CoNi2Cu5 intermetallic in R3m, No. 160, (11-20)-oriented surface, 5.0 Å thick film; DFT-r2SCAN; total magnetic moment per atom: 0.4 μ_B/atom
Pt2Pd2Ni5 intermetallic in C2/m, No. 12, (100)-oriented surface, 20.8 Å thick film; DFT-HSE06 (remark: doubtful: the cells may be in different spin or electronic states, so their differences needn't come from the stated change); total magnetic moment per atom: 0.7 μ_B/atom
Fe3B2 in Immm; DFT-r2SCAN; total magnetic moment per atom: 1.3 μ_B/atom
zirconium chromium aluminum carbide (ZrCrAlC) in P-6m2, No. 187, (11-20)-oriented surface, 7.7 Å thick film; DFT-PBEsol; total magnetic moment per atom: 0.2 μ_B/atom
NiBi2SrBaTe2O12 in R3, No. 146; DFT-HSE06; total magnetic moment per atom: 0.1 μ_B/atom
Fe2CoPd3 intermetallic in P4/mmm, No. 123, (110)-oriented surface, 3.7 Å thick film; vdW-DF-C09; total magnetic moment per atom: 1.6 μ_B/atom
CoPdNi in C2/m, (001) surface, 10.1 Å film; DFT-HSE06; total magnetic moment per atom: 1.1 μ_B/atom
ordered MoIn0.5Ga0.5O4 in Imm2, No. 44; BEEF-vdW; total magnetic moment per atom: 0.2 μ_B/atom